Computed values

We ran r²SCAN+rVV10 on Eu2H(BO3) (C2/m) and found that its net moment is 2.00 μB per atom.
When tetragonal La₄Ti₃O₉S₃ (P4/nmm, no. 129) is calculated with r²SCANh, the calculated least direct gap is 1.97 eV, the density is 5.05 g/cm³ and the energy above competing phases is 78 meV/atom.
When orthorhombic CaPt₃As₂ (Imma, no. 74) is calculated with r2SCAN meta-GGA, the energy of formation is -0.54 eV per atom.
When RbSrF3 (R-3) is calculated with HSE06 hybrid DFT, the calculated least direct gap is 7.97 eV and the density is 3.45 g/cm³.
When rock-salt NdTe is calculated with GGA-PBE (remark: 4f moments left out), the net moment is 0.00 μB per atom.
We ran r2SCAN meta-GGA on tetragonal Na₄SrSeI₄ (I4/mmm, no. 139) and found that its density is 3.87 g/cm³, its energy above competing phases is 28 meV/atom and its cohesive energy is 3.00 eV/atom.
When monoclinic FeSbTe (P2₁/c, no. 14) is calculated with r2SCAN meta-GGA, the net moment is 0.00 μB per atom.
When hexagonal Ni₃Pd₃Si₂B (P6̄2m, no. 189) is calculated with r2SCAN meta-GGA, the density is 8.91 g/cm³, the energy above competing phases is 95 meV/atom, the cohesive energy is 5.09 eV/atom and the states at Fermi level is 0.42 per eV per atom.
When KPtTl2 (R-3m) is calculated with r²SCAN+rVV10, the states at Fermi level is 0.322 per eV per atom.
When Mn2Ge (F-43m) is calculated with r2SCAN meta-GGA, the energy of formation is -0.04 eV per atom.
We ran r2SCAN meta-GGA on Ca2Pd9Zn8 (R-3m) and found that its net moment is 0.00 μB per atom.
We ran r²SCAN+rVV10 on AgScSe2 (Pccn) and found that its density is 5.79 g/cm³, its energy above competing phases is 29 meV/atom and its cohesive energy is 4.45 eV/atom. Measurements on AgScSe2 (orthorhombic, AgErSe2 type, P212121) find a density of 5.33 g/cm³ (X-ray density).
We ran r2SCAN meta-GGA on OsZn (R-3m) and found that its net moment is 0.00 μB per atom.
We ran r2SCAN meta-GGA on tetragonal MgBe₂F₆ (I4̄2m, no. 121) and found that its density is 1.37 g/cm³, its energy above competing phases is 83 meV/atom and its cohesive energy is 5.15 eV/atom.
When Li2FeBr4 (Cmmm) is calculated with r²SCAN+U, the density is 3.94 g/cm³ and the energy above competing phases is 2 meV/atom.
When monoclinic Ti₂O₃ (C2/m, no. 12) is calculated with r²SCAN+U, the energy of formation is -3.09 eV per atom. Experimentally, Ti2O3 (α, R-3c) has a formation enthalpy of -1520 kJ/mol, or -3.15 eV/atom (298 K).
We ran r2SCAN meta-GGA on beta1-NiZn and found that its energy of formation is -0.25 eV per atom.
When tetragonal Gd₂AuBi₄ (P4̄m2, no. 115) is calculated with r2SCAN meta-GGA, the net moment is 0.00 μB per atom.
We ran r²SCAN+U+rVV10 on monoclinic LiMnSi₂O₆ (C2/c, no. 15) and found that its density is 3.43 g/cm³ and its energy above competing phases is 17 meV/atom.
We ran r2SCAN meta-GGA on ScNiInAl4 (P4/mmm) and found that its volume is 17.0 Å³ per atom.
We ran r2SCAN meta-GGA on hexagonal MgCr₂Be₃ (P6₃/mmc, no. 194) and found that its shear modulus is 86 GPa and its Young's modulus is 198 GPa.
When double perovskite Ba₂YTaO₆ (Fm3̄m, no. 225) (compare: mixture) is calculated with GGA-PBEsol, the volume in PBEsol is 14.88 Å³ per atom and the formation energy in PBEsol is -3.263 eV per atom.
We ran GGA-PBE on monoclinic Sc₂Cu₂Be₁₅ (C2/m, no. 12) and found that its energy of formation is -0.15 eV per atom.
When tetragonal TlSb₄F₁₃ (I4̄, no. 82) is calculated with r2SCAN meta-GGA, the energy of formation is -2.45 eV per atom.
We ran r²SCAN+U on hexagonal TlNiCl₃ (P6₃/mmc, no. 194) and found that its largest atomic moment is 1.66 μB, its magnetisation is 0.00 T and its lead of parallel spins over the best other order is -6.8 meV per magnetic atom.
When tetragonal Rb₂MnF₅ (P4/mmm, no. 123) is calculated with HSE06 hybrid DFT, the net moment is 0.00 μB per atom.
When PbCu2Mn2Fe2S7 (C2) is calculated with r2SCAN meta-GGA, the density is 4.52 g/cm³, the energy above competing phases is 65 meV/atom and the cohesive energy is 4.02 eV/atom.
When hexagonal YPt₂Pb (P6₃/mmc, no. 194) is calculated with r2SCAN meta-GGA, the energy of formation is -0.86 eV per atom.
We ran r²SCAN+rVV10 on tetragonal EuCN₂ (I4/mcm, no. 140) and found that its volume is 13.2 Å³ per atom.
When Mg5GeSb2 (R-3m) is calculated with r2SCAN meta-GGA, the energy of formation is -0.44 eV per atom.
When Gd2Co17 (R-3m) is calculated with r2SCAN meta-GGA, the shear modulus is 60 GPa and the Young's modulus is 159 GPa.
We ran HSEsol on hexagonal CsRbS (P6₃/mmc, no. 194) and found that its calculated band gap is 2.85 eV.